DFT results

According to Stillinger-Weber (force field), hexagonal CdTe has an E − E$_{ZB}$ of 0.00 meV per atom.